DFT results

* amorphous InGaZnO4, O atom (neighbours Ga at 1.89 Å (which has 4 O), Ga at 1.91 Å (5 O), Zn at 2.02 Å (4 O); 2.48 Å from the defect) at interstitial H (charge -1; as H on metal; nearest metals Zn at 1.6 Å, Ga at 1.7 Å, Zn at 3.0 Å, Zn at 3.2 Å and Ga at 3.3 Å): LAK on r²SCAN geometries (remark: such values missed their lab check; a learned potential made the glass; usually not the lowest form at this charge) C_Q (e²qQ/h) of ¹⁷O 5.31 MHz, quadrupolar asymmetry 0.11